Computed values

formula  symmetry  functional  Sommerfeld coefficient γ in r2SCAN, with any correction for spin-orbit coupling [mJ/(mol K²)]
Pd4Se  No. 114  r2SCAN with the coupling to phonons  6.74
PdAsSe  No. 198  r2SCAN with the coupling to phonons  6.82
Sc5Si6  No. 65  r2SCAN with the coupling to phonons  11.58